Calculated properties

- O-vacancy defect near the SiO2/Si(001) interface, structure 3, 5.7 Å into the amorphous SiO2 from interface 1, total charge 0, reaction: Si-Si + a free H atom → Si• + H-Si, or a bridge of H: r2SCAN + transition-state theory with a kT/h prefactor (remark: one path at one site in one model; not checked against measurements) log10 of the reverse-reaction rate per second with zero-point vibrational energy correction, 125 °C -6.8, log10 of the reverse-reaction rate per second with zero-point vibrational energy correction, 400 °C 1.5